Computed values

With RPBE//rev-vdW-DF2, we obtain for the reaction Ru(EtCp)(dmpd)* + H* → Ru(dmpd)* + EtCpH* on Ru(10-15) (EtCpH: 1-ethylcyclopentadiene, dmpd: 2,4-dimethylpentadienyl) (remark: the path may rise further; the barrier may be far too high, as the path may not begin at the reactant's lowest pose; only an estimate, as no saddle converged) an activation barrier with respect to the separately adsorbed reactants of 2.04 eV.
Calculations on the C2H2* + O* → CHC* + OH* step on the (110) surface of Mo with RPBE//rev-vdW-DF2 yield an activation barrier with respect to the separately adsorbed reactants of 1.81 eV.
Calculations on the reaction Rh(cod)(Cp)* + O* → Rh(Cp)* + cyclo[CH(O)CH2CH2CHCHCH2CH2CH]* on Rh(111) (cod: 1,5-cyclooctadiene) with optB88-vdW//rev-vdW-DF2 (remark: the same calculation in rev-vdW-DF2 missed its lab check; the path may rise further; only an estimate, as no saddle converged) yield an activation barrier with respect to the separately adsorbed reactants of 1.11 eV.
With RPBE//rev-vdW-DF2, we obtain for the reaction of adsorbed H2O with adsorbed O to give 2 adsorbed OH on Ir(211) an activation barrier with respect to the separately adsorbed reactants of 0.28 eV.